When the monocation [Pt(NH3)3(OH)]⁺ in water solution (singlet square-planar complex) is calculated with ωB97M-V/SMD//B3LYP-D4 with no outer waters, the partial charge on Pt from IAO population analysis is 0.77 e, the mean q_IAO per NH₃ ligand is 0.29 e, the sum of IAO atomic charges over the OH ligand is -0.65 e and the max q_IAO(H) is 0.375 e.